Q: What does r²SCAN give for PdAg2Au in #139?
A: The interband part of Im ε(ω) at a photon energy of 0.5 eV is 24, the interband part of Im ε(ω) at a photon energy of 0.75 eV is 7.5, the interband part of Im ε(ω) at a photon energy of 1 eV is 5.3, the interband part of Im ε(ω) at a photon energy of 1.25 eV is 12, the interband part of Im ε(ω) at a photon energy of 1.5 eV is 13 and the interband part of Im ε(ω) at a photon energy of 2 eV is 11.

Q: What does r²SCAN give for TiVTc2 in #225?
A: The interband part of Im ε(ω) at a photon energy of 0.5 eV is 26, the interband part of Im ε(ω) at a photon energy of 0.75 eV is 21, the interband part of Im ε(ω) at a photon energy of 1 eV is 29, the interband part of Im ε(ω) at a photon energy of 1.25 eV is 44, the interband part of Im ε(ω) at a photon energy of 1.5 eV is 36 and the interband part of Im ε(ω) at a photon energy of 2 eV is 28.

Q: What does r²SCAN give for Pd6PtAu5 in #71?
A: The interband part of Im ε(ω) at a photon energy of 3 eV is 11 and the interband part of Im ε(ω) at a photon energy of 5 eV is 4.9.

Q: What does r²SCAN give for HfRh2Pt in #123?
A: The interband part of Im ε(ω) at a photon energy of 0.5 eV is 15, the interband part of Im ε(ω) at a photon energy of 0.75 eV is 35, the interband part of Im ε(ω) at a photon energy of 1 eV is 36, the interband part of Im ε(ω) at a photon energy of 1.25 eV is 29, the interband part of Im ε(ω) at a photon energy of 1.5 eV is 28 and the interband part of Im ε(ω) at a photon energy of 2 eV is 15.